Calculated properties

ωB97M-V//ωB97X-D3(BJ) run on H⁻ + GeH2(OH) dissociation channel of isolated GeH3(OH)⁻ (remark: not checked against measurements; the ion is at best metastable) finished: D(0 K) = 2.00 eV
ωB97M-V//ωB97X-D3(BJ) run on formation of the Mo(CO)2(NH3)⁻ product ion from gas-phase Mo(CO)3(NH3)⁻ by CO loss (remark: not checked against measurements) finished: D(0 K) = 2.43 eV
ωB97M-V//ωB97X-D3(BJ) run on gas-phase dissociation Mo(NtBu)Cl⁺ → MoCl + NtBu⁺ (rearranged) (remark: not checked against measurements) finished: D(0 K) = 3.16 eV
ωB97M-V//ωB97X-D3(BJ) run on gas-phase dissociation SiMe2(OSiH3)⁺ → SiMe2⁺ + SiH3O (remark: not checked against measurements) finished: D(0 K) = 6.21 eV
ωB97M-V//ωB97X-D3(BJ) run on the gas-phase dissociation SnH3(vinyl)⁺ (rearranged) → SnH2(vinyl) + H⁺ (remark: not checked against measurements) finished: D(0 K) = 8.92 eV
ωB97M-V//ωB97X-D3(BJ) run on gas-phase dissociation Zr(SiH3)(OMe)3⁻ → Zr(SiH3)(OMe)2⁻ + OCH3 (remark: not checked against measurements; a ground state's spin is unsure) finished: D(0 K) = 4.57 eV
ωB97M-V//ωB97X-D3(BJ) run on gas-phase dissociation Si(NMe2)(OMe)3⁺ → Si(OMe)3 + NMe2⁺ (remark: not checked against measurements; a ground state's spin is unsure; the ion is taken intact, though it has a lower isomer) finished: D(0 K) = 5.59 eV
ωB97M-V//ωB97X-D3(BJ) run on gas-phase dissociation MoOCl(NMe2)⁺ → MoOCl⁺ + NMe2 (remark: not checked against measurements) finished: D(0 K) = 4.08 eV
ωB97M-V//ωB97X-D3(BJ) run on elimination of neutral OH from gaseous NH2OH⁻ (a loosely bound anionic complex) to form NH2⁻, parent molecule: hydroxylamine (remark: not checked against measurements; the ion is at best metastable) finished: D(0 K) = 1.85 eV
ωB97M-V//ωB97X-D3(BJ) run on formation of the Ni(CO)(PF3)⁻ product ion from gas-phase Ni(CO)2(PF3)⁻ by CO loss (remark: not checked against measurements; the double hybrid and the other functionals disagree) finished: D(0 K) = 1.95 eV
ωB97M-V//ωB97X-D3(BJ) run on reaction LaCl⁺(g) → La(g) + Cl⁺(g) (remark: not checked against measurements; includes a large, rough spin-orbit shift; an atom's spin-orbit lowering may be too small) finished: D(0 K) = 12.48 eV
ωB97M-V//ωB97X-D3(BJ) run on anion dissociation (CClBr⁻ → CCl⁻ + Br, gas phase) (remark: not checked against measurements) finished: D(0 K) = 3.11 eV
ωB97M-V//ωB97X-D3(BJ) run on anion dissociation (MoOCl⁻ → MoCl⁻ + O, gas phase) (remark: not checked against measurements; a ground state's spin is unsure) finished: D(0 K) = 6.46 eV
ωB97M-V//ωB97X-D3(BJ) run on gas-phase dissociation Co(EtCp)2⁻ → Co(EtCp) + EtCp⁻ (remark: not checked against measurements) finished: D(0 K) = 2.77 eV
ωB97M-V//ωB97X-D3(BJ) run on the gas-phase dissociation Si(CH2Ph)Cl3⁻ → Si(CH2Ph)Cl2⁻ + Cl (remark: not checked against measurements) finished: D(0 K) = 2.74 eV
ωB97M-V//ωB97X-D3(BJ) run on Ni(C2H4)(CO)⁺ + CO dissociation channel of isolated Ni(C2H4)(CO)2⁺ (remark: not checked against measurements; far from the other functionals; the double hybrid and the other functionals disagree) finished: D(0 K) = 0.87 eV